Task: estimate the r²SCAN+rVV10 shifted to the HSE06 gap result for tetrapotassium decachloro-μ-oxodiruthenate (K4Ru2OCl10) (I4/mmm).
Answer: onset of direct absorption at 10 per μm 1.89 eV and efficiency of an ideal solar cell 0.5 μm thick by direct absorption 20.0 %

Task: estimate the r²SCAN+rVV10 result for Ce2BiI2 (R-3m).
Answer: nearest neighbours (Ce–Bi) 3.21 Å and nearest neighbours (Ce–I) 3.28 Å

Task: estimate the DFT-r2SCAN result for MgZn3Al2 (C2/c).
Answer: field gradient Vzz (Mg) -0.12 ×10²¹ V/m², field gradient's asymmetry (Mg) 0.45, quadrupole coupling size (Mg) 0.588 MHz and highest NQR line (Mg) 0.170 MHz

Q: What does r²SCAN+rVV10 give for LaEuTe4 (P4mm)?
A: The resistivity times mean free path along worst axis is 233 ×10⁻¹⁶ Ω m² and the spin polarisation of current is -35 %.

Task: estimate the r²SCAN+rVV10 result for Ga2ZrF6 (C2/m).
Answer: formation energy -2.97 eV per atom

Q: What does DFT-r2SCAN give for Ca6Rh5O15 (R32)?
A: The volume is 12.4 Å³ per atom.

Task: estimate the DFT-r2SCAN result for AgInTiS3 (Cmcm).
Answer: band centre from the valence band top (filled shells, Ti 3d) -3.37 eV, electrons per atom (filled shells, S 3p) 4.7 and band centre from the valence band top (filled shells, S 3p) -3.36 eV

Task: estimate the DFT-r2SCAN result for Sr2CuTeS5 (Cmc21).
Answer: formation energy -1.10 eV per atom

Q: What does r²SCAN+U give for BaMn(PO4)2 (C2/m)?
A: The mean electron effective mass is 16.00 electron masses.

Task: estimate the r²SCAN+U result for TlPb2NpBr8 (P2/m).
Answer: energy above hull 47 meV/atom and density 5.39 g/cm³

Task: estimate the r²SCAN+rVV10 result for USbS4 (P2/m).
Answer: electron mass (at 3° from c) 4.2 m_e and electron mass (along b) 13 m_e

Q: What does DFT-r2SCAN give for Sc2Fe5C4 (Fmmm)?
A: The volume is 10.2 Å³ per atom.